Simulation summary

dicobalt hexacarbonyl tert-butylacetylene adsorbed on bare CoSi2(111), ending in a Si-Co-Si trilayer (molecular adsorbate, areal density 0.91 nm⁻²) was studied in r²SCAN+rVV10, where its shortest nonbonded distance from adsorbate H to surface Si equals 2.77 Å, its largest change in Co-C bond length on adsorption equals 0.011 Å and its largest change in Co-Co bond length on adsorption equals 0.010 Å.
SiMe4 adsorbed on amorphous Si3N4 with 4.3 NH2 and 4.3 NH per nm² (coverage 0.86 per nm², intact) was studied in r²SCAN+rVV10 (remark: one small patch, and a learned potential made the glass; the surface is metastable, as it has a lower form), where its shortest nonbonded distance from adsorbate H to surface Si equals 3.03 Å.
W(NtBu)2(NMe2)2 adsorbed on Si(110), with one H on each top Si atom (coverage 0.60 per nm², intact) was studied in r²SCAN+rVV10, where its shortest nonbonded distance from adsorbate H to surface Si equals 3.07 Å.
Si₂H₆ on fully dehydroxylated α-quartz SiO₂(0001), closed by siloxane bridges (molecular adsorbate, areal density 0.70 nm⁻²) was studied in r²SCAN+rVV10, where its shortest nonbonded distance from adsorbate H to surface Si equals 3.11 Å, its largest change in Si-Si bond length on adsorption equals 0.004 Å and its largest change in Si-H bond length on adsorption equals -0.003 Å.